First-principles data

Within B3LYP-D4/C-PCM, the reaction intermediate for cleavage of the In–N bond in In(OH)$_2$(H$_2$O)-NH$_2$ (InN cluster model) by HCl in aqueous solution (3 further explicit waters, etchant at 1 mol/L, its parts already together, a path on which the metal first binds the new group; at this point: with the bond whole and a new group other than water on the metal) is found to have an In–N_LG distance (LG: leaving group) of 2.290 Å, an In-Cl bond length (entering group) of 2.438 Å and a ∠(new ligand–central atom–leaving group) of 94 degrees.

Within PBE0-D3(BJ), gaseous [In(NEt2)]2 is found to have an In-N bond length (central atom to ligand) of 2.375 Å, a q(In) of the central atom, IAO of 0.33 e, a Bader charge of the central In atom of 0.62 e and an intramolecular distance between the two central atoms of 3.623 Å.

Within B3LYP-D4/C-PCM, the TS1 structure for attack of HCl on In(OH)$_2$(H$_2$O)-NH$_2$ (a molecular model of InN) leading to In–N cleavage in water (3 further explicit waters, etchant at 1 mol/L, its parts already together, a path on which the metal first binds the new group; at this point: In-Cl forms) is found to have an In–N_LG distance (LG: leaving group) of 2.207 Å, an absolute value of the imaginary frequency of 69 cm^-1, an indium–chlorine separation along the forming bond of 3.245 Å and an angle between the forming bond and the leaving-group bond of 72 degrees.

Within B3LYP-D4/C-PCM, the first transition state in the aqueous cleavage of the In-N bond of [In(OH)3-NH2]⁻ (a cluster model of InN in an alkali) by H3PO4 (3 further explicit waters, etchant at 1 mol/L, a path on which the metal first binds the new group; at this point: In-O forms) is found to have an In–N_LG distance (LG: leaving group) of 2.232 Å, an absolute value of the imaginary frequency of 75 cm^-1, an indium–oxygen separation along the forming bond of 3.106 Å and an angle between the forming bond and the leaving-group bond of 63 degrees.

Within B3LYP-D4/C-PCM, the second transition state in the aqueous cleavage of the In-N bond of [In(OH)3-NH2]⁻ (a cluster model of InN in an alkali) by H3PO4 (3 further explicit waters, etchant at 1 mol/L, a path on which the metal first binds the new group; at this point: In-N breaks) is found to have an In–N_LG distance (LG: leaving group) of 3.089 Å and an absolute value of the imaginary frequency of 121 cm^-1.

Within B3LYP-D4/C-PCM, the transition state in the aqueous cleavage of the In-N bond of In(OH)2(H2O)-NH2 (a cluster model of InN) by acid hydrolysis with H3O⁺ (3 further explicit waters, etchant at 1 mol/L, hydrolysis; at this point: In-N breaks) is found to have an In–N_LG distance (LG: leaving group) of 2.965 Å and an absolute value of the imaginary frequency of 166 cm^-1.

Within ωB97X-D3(BJ), gaseous In(NMe2)2 (name: bis(dimethylamido)indium) is found to have a centre-to-ligand In–N distance of 2.066 Å and an angle N-In-N of 109 degrees.

Within B3LYP-D4/C-PCM, the first transition state in the aqueous cleavage of the In-N bond of [In(OH)3-NH2]⁻ (a cluster model of InN in an alkali) by HCl (3 further explicit waters, etchant at 1 mol/L, its parts already together, a path on which the metal first binds the new group; at this point: In-Cl forms) is found to have an In–N_LG distance (LG: leaving group) of 2.210 Å, an absolute value of the imaginary frequency of 63 cm^-1, an indium–chlorine separation along the forming bond of 3.275 Å and an angle between the forming bond and the leaving-group bond of 70 degrees.